Computed values

r2SCAN predicts that the Si_N-Mg_Si associate in beta-silicon nitride has a metastable trap level Et − Ev (+3/+2) of 1.73 eV and a metastable trap level Et − Ev (+2/+1) of 1.00 eV.
r2SCAN+U predicts that the (100) facet of yttrium chromite (YCrO₃) (Pnma) (top layer 2 O, then Y) has a specific surface energy of 1.77 J m-2.
HSE06 predicts that the Hᵢ-Te_As associate in zinc-blende gallium arsenide has a binding energy of the complex for Fermi energy at the valence band edge (> 0 is attractive) of -0.39 eV, a binding energy of the complex for Fermi energy at mid-gap (> 0 is attractive) of 0.31 eV, a binding energy of the complex for Fermi energy at the conduction band edge (> 0 is attractive) of 0.78 eV and a binding energy of the complex for neutral pair from neutral constituents (> 0 is attractive) of 1.66 eV.
r2SCAN+rVV10 predicts that CsC₃N₃Se₃ (C2/c) has an exfoliation energy (E_exf) of 21.2 meV/Å², an energy per atom required to isolate a layer from the bulk of 43 meV atom⁻¹, a monolayer ionization potential of 5.47 eV and an E_vac − E_CBM (monolayer) of 3.65 eV.
HSE06 predicts that Ti on Ga's site next to Zr on Ga's site in beta-Ga2O3 (C2/m) has a trap level Et − Ev (+2/+1) of 3.15 eV and a trap depth Ec − Et (+2/+1) of 1.03 eV.
r2SCAN predicts that TiNbC₂ (R3̄m) has a formation energy of -0.84 eV/atom.
DD-RSH-CAM predicts that Zn_Be in Zn₂BeO₃ (Imm2) (remark: further charges may be stable) has a trap level Et − Ev (+2/0) of 0.21 eV and a trap depth Ec − Et (+2/0) of 4.95 eV.
r2SCAN predicts that the (010) facet of Fe₂Pt₃ (Fdd2) (top layer Pt, then Fe) has a surface relaxation Δz of the outer Pt atoms (relative to the slab center, outward positive) of -0.72 Å.